{"formula": "CrFeB2", "sg": "Pmc21", "case": "(010) surface, 12.2 Å film", "xc": "PET-OMat-S (machine-learned potential)", "surface energy γ [J m⁻²]": 3.13}
{"formula": "rhombohedral diindium trioxide(0001) slab", "case": "d_slab = 9.7 Å", "xc": "DFT-PBE", "remark": "doubtful: it includes the strain energy of another functional's geometry", "surface energy γ [J m⁻²]": 1.12}
{"formula": "CoCu", "sg": "P-6m2", "case": "(11-20) surface, 3.7 Å film", "xc": "PW91", "surface energy γ [J m⁻²]": 2.32}
{"formula": "Co2AgCu4(100) slab", "sg": "C2/m, #12", "case": "d_slab = 5.3 Å", "xc": "EAM (force field)", "surface energy γ [J m⁻²]": 1.83}
{"formula": "NbW2Mo(010) slab", "sg": "Cmm2, #35", "case": "d_slab = 4.5 Å", "xc": "DFT-r2SCAN", "remark": "doubtful: it includes the strain energy of another functional's geometry", "surface energy γ [J m⁻²]": 3.02}
{"formula": "wurtzite ZnTe", "sg": "P63mc", "case": "(11-20) surface, 8.6 Å film", "measured": "ZnTe (F-43m): surface energy = 0.56 J/m² ((110) face, fracture energy, fracture experiments)", "xc": "DFT-PBEsol", "surface energy γ [J m⁻²]": 0.29}
{"formula": "NiSn", "sg": "Pnma", "case": "(100) surface, 8.8 Å film", "xc": "r2SCAN+rVV10", "surface energy γ [J m⁻²]": 1.57}
{"formula": "CoFe", "sg": "Cmmm", "case": "(100) surface, 8.3 Å film", "xc": "EAM (force field)", "surface energy γ [J m⁻²]": 2.00}
{"formula": "orthorhombic ZnGeN2", "sg": "Pna21", "case": "(100) surface, 11.0 Å film", "xc": "DFT-PBE", "surface energy γ [J m⁻²]": 1.53}
{"formula": "Mg3ZnO4(010) slab", "sg": "C2/m, #12", "case": "d_slab = 4.5 Å", "xc": "DFT-PBEsol", "surface energy γ [J m⁻²]": 2.23}
{"formula": "InGa4As5(11-20) slab", "sg": "R3m, #160", "case": "d_slab = 4.1 Å", "xc": "MACE-MPA-0 (machine-learned potential)", "surface energy γ [J m⁻²]": 0.47}
{"formula": "B2 cobalt monoaluminide(110) slab", "case": "d_slab = 8.1 Å", "xc": "DFT-PBE", "surface energy γ [J m⁻²]": 2.16}
{"formula": "aluminium nitride(001) slab", "sg": "Fm-3m, #225", "case": "d_slab = 16.2 Å", "xc": "DFT-PBE", "remark": "doubtful: it includes the strain energy of another functional's geometry", "surface energy γ [J m⁻²]": 1.25}
{"formula": "Au", "sg": "I4/mmm", "case": "(100) surface, 11.9 Å film", "measured": "Au (Fm-3m): mean surface energy = 1.35 J/m²", "xc": "RPBE", "remark": "doubtful: it includes the strain energy of another functional's geometry", "surface energy γ [J m⁻²]": 0.62}
{"formula": "VNiSi(110) slab", "sg": "F-43m, #216", "case": "d_slab = 3.8 Å", "xc": "DFT-PBEsol", "surface energy γ [J m⁻²]": 2.24}
{"formula": "IrCoSi2(001) slab", "sg": "P2_1, #4", "case": "d_slab = 18.5 Å", "xc": "r2SCAN+rVV10", "remark": "doubtful: it includes the strain energy of another functional's geometry", "surface energy γ [J m⁻²]": 1.95}